Computed values

1. Li2Pt2In (space group No. 166): r2SCAN+rVV10 K_0 109 GPa
2. ScVO3 (space group No. 62), gap: HSE06, wavelength: 589, thickness: 500: r2SCAN with independent particles and HSE06's gap, at long wavelengths zero-frequency IPA refractive index n(0) 2.46, static birefringence Δn (IPA) 0.602
3. Al2Ge3Se2 (space group No. 166): r2SCAN+rVV10 density 4.25 g cm⁻³, formation energy ΔE_cp relative to the most competing phases 15 meV/atom, cohesive energy E_c 4.07 eV atom⁻¹
4. CaLa31O32Se8S16 (space group No. 25): r2SCAN magnetic moment 0.00 μ_B/atom
5. SrCa4O5 (space group C2/m): r2SCAN density 3.77 g cm⁻³, formation energy ΔE_cp relative to the most competing phases 20 meV/atom, cohesive energy E_c 5.58 eV atom⁻¹
6. ZnGa2Cl4 (space group No. 14): r2SCAN+rVV10 energy gain upon hole self-trapping 1.46 eV, hole polaron level depth (ε_pol − E_VBM) 3.02 eV
7. Rb2Ba3GaTa3O13 (space group No. 63): r2SCAN+rVV10 density 7.47 g cm⁻³, cohesive energy E_c 6.40 eV atom⁻¹
8. Bi2OSe2 (space group No. 129): r2SCAN+rVV10 volume 23.9 Å³ per atom
9. Ir2Ga2Ge (space group Pbcn): r2SCAN volume 15.5 Å³ per atom
10. Cs4Pt3O3(TeO3)2 (space group No. 157): r2SCAN+rVV10 density 7.10 g cm⁻³, formation energy ΔE_cp relative to the most competing phases 136 meV/atom, cohesive energy E_c 4.06 eV atom⁻¹
11. PaO2(OH)·3H2O (space group No. 2): r2SCAN+rVV10 density 4.38 g cm⁻³, formation energy ΔE_cp relative to the most competing phases 30 meV/atom, cohesive energy E_c 4.60 eV atom⁻¹
12. LaBiO3 (space group No. 166): r2SCAN density 7.11 g cm⁻³, formation energy ΔE_cp relative to the most competing phases 48 meV/atom, cohesive energy E_c 5.44 eV atom⁻¹
13. Ba12Br5F19 (space group No. 189), (21-30)-oriented surface: r2SCAN surface formation energy 0.48 J/m²
14. Ca7Ta16TeO48 (space group No. 8), (010)-oriented surface: r2SCAN surface formation energy 0.90 J/m²
15. Sc4Ag3Ga (space group No. 123), (113)-oriented surface: r2SCAN surface formation energy 1.40 J/m²
16. In2W3Mo3Se3S3 (space group No. 174), no spin: r2SCAN+rVV10 volume 21.2 Å³ per atom
17. Mo2NiRu (space group No. 139): r2SCAN K_0 279 GPa
18. Sr3PbSe4 (space group No. 65): HSE06 calculated E_g 2.98 eV
19. LiB3N (space group No. 14): r2SCAN density 2.19 g cm⁻³, formation energy ΔE_cp relative to the most competing phases 266 meV/atom, cohesive energy E_c 5.41 eV atom⁻¹
20. GeSi3 (space group No. 115), face: (0 0 1): r2SCAN+rVV10 weighted surface energy of the Wulff shape 1.57 J/m², particle flatness (Wulff model) 1, Wulff shape elongation 1.08, sphericity of the Wulff shape 0.96, formation energy E_f of 5 nm NPs 0.258 eV atom⁻¹
21. SrZn2F6 (space group No. 162): r2SCAN K_0 75 GPa
22. Ta3ZnN (space group Cmcm), (130) surface: r2SCAN surface formation energy 2.14 J/m²
23. Sr5Mg21Ge15 (space group No. 83): r2SCAN enthalpy of formation -0.42 eV atom⁻¹
24. Al2TeO6 (space group P321): r2SCAN calculated E_g 3.90 eV